Task: estimate the DFT-PBEsol result for MgCdZn2S4 (I-42m, #121).
Answer: lowest ω_opt(Γ) (< 0 if imaginary) 71.55 cm⁻¹

Task: estimate the DFT (r2SCAN) result for LiMnI4 (P2/m, #10).
Answer: magnetization M 0.67 Bohr magnetons per atom

Q: What does DFT (r2SCAN) give for Ti5ZnSn2 (I4/mmm, #139)?
A: The average volume per atom is 17.7 Å^3/atom.

Task: estimate the DFT (r2SCAN) result for Sn6Ge5C (P3m1, #156).
Answer: ΔE_f 0.35 eV per atom

Task: estimate the GW (G0W0@PBE) result for B2 MgLa.
Answer: DOS near E_F (about ±0.2 eV) 0.884 states/eV per atom and mean Fermi speed 4.071 10⁵ m/s

Task: estimate the DFT-PBEsol result for FePd2Ag (P4/mmm).
Answer: magnetization M 0.88 Bohr magnetons per atom

Q: What does DFT (r2SCAN) give for ordered In0.75Al0.25Sn (Cmmm, #65)?
A: The average volume per atom is 25.8 Å^3/atom.

Q: What does rVV10 give for Ni2CuTe6 (C2/m)?
A: The Debye characteristic temperature from elastic data is 193.4 K.

Task: estimate the DFT (LDA) result for cubic CsHgCl3 (Pm-3m, #221).
Answer: bulk modulus B 42 GPa

Task: estimate the BEEF-vdW result for Ti3Pb (Cmcm, #63).
Answer: DOS near E_F (about ±0.2 eV) 1.071 states/eV per atom

Q: What does AM05 give for Mg3IrO6 (R-3, #148)?
A: The average volume per atom is 10.9 Å^3/atom.

Q: What does PBEsol+DMFT give for MnAg2 (Pnma, #62)?
A: The largest local d moment surviving at long times in the paramagnet is 3.791 μB and the largest instantaneous d-shell magnetic moment is 3.871 μB.

Task: estimate the DFT-PBEsol result for La6GeTe3S2 (C2/m, #12) (+1.2% strain applied along the [010] axis).
Answer: average volume per atom 29.4 Å^3/atom

Task: estimate the MS-B86bl result for Au7Al (P-1, #2) (remark: doubtful: it includes the strain energy of another functional's geometry).
Answer: ΔE_f -0.14 eV per atom

Q: What does PET-OMat-S (machine-learned potential) give for Hf3ZrC2S2 (P-3m1, #164)?
A: The average volume per atom is 15.1 Å^3/atom.

Task: estimate the hybrid DFT (HSE06) result for SnGe12Si (R3m, #160) (at 2 GPa).
Answer: calculated lowest direct bandgap 0.301 eV

Task: estimate the DFT (r2SCAN) result for ordered Ta0.5Nb0.5Si (R-3m, #166).
Answer: DOS near E_F (about ±0.2 eV) 0.574 states/eV per atom and mean Fermi speed 5.274 10⁵ m/s

Q: What does rev-vdW-DF2 give for CuGaTe2 (Pm) (-1.6% biaxial strain in the (001) plane)?
A: The average volume per atom is 25.5 Å^3/atom.

Q: What does HSEsol give for V2Al (Cmcm)?
A: The calculated electronic band gap is 0.00 eV.

Task: estimate the DFT (r2SCAN) result for Ti2CrCoPt2Al2 (Pmmm, #47) (+0.75% strain applied along the [100] axis) (remark: doubtful).
Answer: magnetization M 0.13 Bohr magnetons per atom

Task: estimate the r²SCAN+SOC result for Zr2Ti2Zn (Cmmm, #65).
Answer: DOS near E_F (about ±0.2 eV) 1.150 states/eV per atom

Task: estimate the MACE-MPA-0 (machine-learned potential) result for C6H28N6S6Ge2 (P-1, #2).
Answer: G_VRH 4.40 GPa, E_VRH 12.00 GPa, Poisson's ratio (Voigt–Reuss–Hill average) 0.365, longitudinal wave speed c_L in a polycrystal 3.633 km s⁻¹, transverse elastic wave velocity in the polycrystal 1.676 km s⁻¹ and Debye characteristic temperature from elastic data 248.8 K

Q: What does DFT-PBEsol give for CoNi3Se4 (P-43m, #215) (biaxially strained by -1.5% in the (110) plane, cell otherwise fixed)?
A: The magnetization M is 0.15 Bohr magnetons per atom.

Task: estimate the HSE06+D3 result for ordered GaTe0.5S0.5 (P-3m1, #164) (ordered P-3m1 structure with 0% unlike-atom pairs).
Answer: average volume per atom 26.2 Å^3/atom

Task: estimate the HSE06+D3 result for SbSe2 (C2, #5).
Answer: average volume per atom 27.5 Å^3/atom

Q: What does SCAN0 give for ordered Hg0.5Zn0.5Se (Cm, #8) (ordered Pm structure with 50% unlike-atom pairs)?
A: The calculated electronic band gap is 1.51 eV.

Q: What does r²SCAN-L give for Ce2CoIr3B4C2 (C222, #21) (remark: doubtful: the average over energy may be far from the value at the Fermi level itself, and can even change the other way)?
A: The DOS near E_F (about ±0.4 eV) is 1.096 states/eV per atom.

Task: estimate the DFT-PBEsol result for SrPdAgAsSb (P4/nmm) (remark: without LO-TO splitting).
Answer: highest Γ-point phonon frequency 191 cm⁻¹

Task: estimate the DFT (LDA) result for zinc blende TaC.
Answer: ΔE_f -0.08 eV per atom
As measured, TaC (phase not stated) has a formation enthalpy of -144.1 kJ/mol (single crystal, 298.15 K, extrapolated to x = 1 from TaC_x data, oxygen bomb calorimetry).

Q: What does MACE-MPA-0 (machine-learned potential) give for Ag4In3 (I4/mmm, #139)?
A: The lowest ω_opt(Γ) (< 0 if imaginary) is 42.74 cm⁻¹.

Q: What does PBEsol+D3(BJ)+SOC give for CeN (Fm-3m, #225) (biaxially strained by +1% in the (111) plane, cell otherwise fixed)?
A: The DOS near E_F (about ±0.2 eV) is 1.762 states/eV per atom and the mean Fermi speed is 1.606 10⁵ m/s.

Q: What does LAK give for In2Al5P6As (R3m, #160)?
A: The average volume per atom is 22.8 Å^3/atom.